monoclinic cadmium zinc phosphide CdZn7P16 (C2), (001)-oriented surface
functional: r2SCAN meta-GGA
ionisation energy I at the semilocal level: 4.60 eV
electron affinity Eea calculated with a semilocal XC functional: 3.04 eV

monoclinic Ca2 F1 Mg1 O5 Ta1 (Pc), (010)-oriented surface, against: SiC
functional: r2SCAN meta-GGA
remark: a learned potential puts a cut that couldn't be used 0.12 J/m² lower
ionisation energy I at the semilocal level: 7.30 eV
electron affinity Eea calculated with a semilocal XC functional: 2.17 eV

orthorhombic SrHfO3 (Pnma), (001)-oriented surface, against: GaN
functional: r2SCAN meta-GGA
remark: from the mean of two faces 1.7 eV apart; about 1.9 eV more on a face of like energy
ionisation energy I at the semilocal level: 5.21 eV
electron affinity Eea calculated with a semilocal XC functional: 0.43 eV

monoclinic F2 Hg2 O4 S1 (C2/c), (20-1)-oriented surface
functional: r2SCAN+rVV10
ionisation energy I at the semilocal level: 7.83 eV
electron affinity Eea calculated with a semilocal XC functional: 6.35 eV

2H-SiC (P63mc), (10-10) surface, against: water
functional: r2SCAN+rVV10
ionisation energy I at the semilocal level: 5.90 eV
electron affinity Eea calculated with a semilocal XC functional: 3.31 eV
observed: SiC (4H, P63mc): electron affinity 3.5 eV (300 K); SiC (cubic, F-43m): ionisation energy 7 eV (photoemission threshold)

V2O5·3H2O (P1), (001) surface
functional: r2SCAN+rVV10
ionisation energy I at the semilocal level: 9.62 eV
electron affinity Eea calculated with a semilocal XC functional: 7.88 eV

Sr-åkermanite (Sr2MgSi2O7) (P-421m), (001)-oriented surface, atoms: as cut
functional: r2SCAN+rVV10
ionisation energy I at the semilocal level: 1.44 eV
electron affinity Eea calculated with a semilocal XC functional: -3.77 eV

SnI4 (Pa-3), (210) surface
functional: r2SCAN+rVV10
ionisation energy I at the semilocal level: 6.42 eV
electron affinity Eea calculated with a semilocal XC functional: 4.25 eV

forsterite (Mg2SiO4), (100)-oriented surface
functional: r2SCAN+rVV10
ionisation energy I at the semilocal level: 5.73 eV
electron affinity Eea calculated with a semilocal XC functional: 0.06 eV

tetragonal bismuth scandium tin oxide BiScSnO6 (P42nm), (110)-oriented surface
functional: r2SCAN+rVV10
ionisation energy I at the semilocal level: 7.93 eV
electron affinity Eea calculated with a semilocal XC functional: 6.57 eV

ScSbO4 (P21/c), (11-1) surface, atoms: as cut
functional: r2SCAN+rVV10
ionisation energy I at the semilocal level: 8.12 eV
electron affinity Eea calculated with a semilocal XC functional: 5.10 eV

Ba2ZrS4 (I4/mmm), (001) surface, against: TiO2
functional: r2SCAN+rVV10
ionisation energy I at the semilocal level: 4.69 eV
electron affinity Eea calculated with a semilocal XC functional: 3.83 eV

monoclinic lanthanum yttrium oxide La4Y2O9 (C2/m), (20-1)-oriented surface
functional: r2SCAN meta-GGA
ionisation energy I at the semilocal level: 5.95 eV
electron affinity Eea calculated with a semilocal XC functional: 2.05 eV

triclinic La3 O9 Y1 (P-1), (20-1)-oriented surface
functional: r2SCAN meta-GGA
ionisation energy I at the semilocal level: 5.70 eV
electron affinity Eea calculated with a semilocal XC functional: 2.01 eV

Zn4Re2Te3O20 (P-3), (0001) surface
functional: r2SCAN+rVV10
ionisation energy I at the semilocal level: 9.35 eV
electron affinity Eea calculated with a semilocal XC functional: 8.42 eV

triclinic nickel molybdenum oxide NiMoO4 (P-1), (001)-oriented surface
functional: r2SCAN+U+rVV10
remark: about 1.1 eV more on a face of like energy
ionisation energy I at the semilocal level: 6.70 eV
electron affinity Eea calculated with a semilocal XC functional: 3.92 eV